Calculated properties

N on O's site near the interface of amorphous Al2O3 on amorphous InGaZnO4 (0.2 Å into the amorphous InGaZnO4 from interface 1) was studied in HISS (remark: one site in one model; shallow levels aren't counted; includes a wider rearrangement of the stack), where its q(E_F = E_VBM), a-InGaZnO₄ equals 4 e and its thermodynamically stable charge state for E_F at the a-InGaZnO₄ CBM equals -1 e. carbon on oxygen's site with extra fluorine near the interface of amorphous SiO₂ on amorphous InGaZnO₄, model 2 (4.0 Å deep in a-InGaZnO₄, measured from interface 1) was studied in HSE06 (remark: one site in one model; shallow levels aren't counted; includes a wider rearrangement of the stack), where its q(E_F = E_VBM), a-InGaZnO₄ equals 3 e and its thermodynamically stable charge state for E_F at the a-InGaZnO₄ CBM equals 1 e.